Calculated properties

- MnTi<sub>3</sub>Ba<sub>2</sub>As<sub>4</sub>O<sub>2</sub> (space group Fmmm, No. 69): DFT-r2SCAN near-Fermi-level density of states (DOS, window half-width ≈ 0.4 eV) 0.416 states/eV per atom, DOS spin polarization near E<sub>F</sub> -21.67 %, largest on-site spin moment 3.784 μB
- InAg<sub>2</sub>Ba<sub>2</sub> (space group Immm, No. 71): DFT-r2SCAN electrical resistivity at 300 K 56.4 μΩ cm
- ZnBaO<sub>2</sub> (space group P3<sub>1</sub>21, No. 152), -2.4% strain applied along the [0001] axis: DD-r²SCANH calculated smallest valence-to-conduction band gap at the same k-point 5.137 eV
- SnCu<sub>5</sub>Sb (space group P4/mmm, No. 123): DFT (LDA) heat of formation 0.10 eV/atom
- Al4PAsSb2 (space group P3m1): HSEsol calculated bandgap energy 0.99 eV
- In₂AlGaB₂P₆ (space group P1): M06-SX calculated smallest valence-to-conduction band gap at the same k-point 1.506 eV
- TiWTaC3 (space group Imm2): SevenNet-l3i5 (machine-learned potential) heat of formation -0.53 eV/atom
- LaLiNCl (space group R3m, No. 160): DFT-PBEsol CBM effective mass 0.47 m_0
- Sn<sub>2</sub>Cd<sub>2</sub>AsP<sub>3</sub> (space group C2, No. 5): PET-MAD-S 1.6 (machine-learned potential) heat of formation -0.19 eV/atom
- GaFe<sub>7</sub> (space group I4/mmm, No. 139), biaxially strained by -1.5% in the (110) plane: MACE-MPA-0 (machine-learned potential) (remark: without LO-TO splitting) ω<sub>max</sub>(Γ) 259 cm⁻¹
- Cr<sub>3</sub>N (space group P6<sub>3</sub>22, No. 182), biaxially strained by -3% in the (0001) plane: PET-OMat-S (machine-learned potential) average volume per atom 9.8 Å3/atom
- Ga<sub>4</sub>BAs<sub>5</sub> (space group I-4m2, No. 119), +1% strain applied along the [100] axis: DFT-r2SCAN frequency of the lowest Γ-point optical mode (negative values denote imaginary frequencies) 65.18 cm⁻¹
- InLu<sub>3</sub>C<sub>6</sub>N<sub>12</sub> (space group R3, No. 146): r²SCAN+SOC heat of formation -0.73 eV/atom
- Mo6PtAg (space group Pm-3): vdW-DF-C09 near-Fermi-level density of states (DOS, window half-width ≈ 0.2 eV) 0.874 states/eV per atom
- YTlSSe (space group P-6m2), -3.6% uniaxial strain along [0001]: LC-ωPBE (remark: without LO-TO splitting) ω<sub>max</sub>(Γ) 306 cm⁻¹
- Ti3Mo2Rh (space group P4/mmm): DFT-HSE06 (remark: without LO-TO splitting) ω<sub>max</sub>(Γ) 314 cm⁻¹
- Rh5Ni (space group P4/mmm): AM05 heat of formation 0.02 eV/atom
- SnAu<sub>2</sub>Cd (space group Fm-3m, No. 225): r²SCAN+rVV10 near-Fermi-level density of states (DOS, window half-width ≈ 0.2 eV) 0.355 states/eV per atom, average Fermi velocity 11.71 10⁵ m/s
- LaNiBi (space group F-43m): DFT-HSE06 CBM effective mass 0.43 m_0
- Co<sub>2</sub>C (space group Pnnm, No. 58), +2.4% strain applied along the [100] axis: MACE-MPA-0 (machine-learned potential) energy relative to the unstrained structure 2.451 meV atom⁻¹, uniaxial tensile stress (negative in compression) 3.578 GPa
- SiAs (space group I4mm, No. 107): DFT-PBEsol near-Fermi-level density of states (DOS, window half-width ≈ 0.2 eV) 0.201 states/eV per atom, average Fermi velocity 15.28 10⁵ m/s, orientationally averaged unscreened plasma frequency 8.111 eV, ab-plane unscreened plasma frequency 9.637 eV, ħω_p,c 3.413 eV, directionally averaged resistivity–mean free path product 11.10 10⁻¹⁶ Ω m²
- Ga<sub>2</sub>B<sub>4</sub>As<sub>3</sub>Sb<sub>3</sub> (space group P3m1, No. 156): TASK calculated bandgap energy 0.57 eV
- AlHgSI (space group P3m1, No. 156): DFT-r2SCAN CBM effective mass 0.27 m_0
- AlBa<sub>2</sub>AsO<sub>6</sub> (space group Fm-3m, No. 225): rSCAN heat of formation -2.59 eV/atom